DFT results

We ran HSE06 on neutral gold on the silver site (site 1 of 2) in PdAuAg6 (space group #187) (24-atom cell, chemical potentials of the pure elements) (remark: doubtful: it includes the strain energy of another functional's geometry) and found that its E_form is -0.11 eV.
We ran HSE06 on a cobalt substitutional on platinum in Ti3Pt (space group #223) (on 1 of 8 sublattice sites) and found that its substitution energy E_sub is 3.35 eV.
We ran PBEsol on Fe substituting for Mo in TiTaMoRh (space group F-43m) (1 in 8) and found that its substitution energy E_sub is 0.49 eV.
When Ag7AuAlGeSb (space group Cm) is calculated with r2SCAN, the average distance from Al to its 12 nearest neighbors is 2.881 Å and the average distance from Ge to its 12 nearest neighbors is 2.906 Å.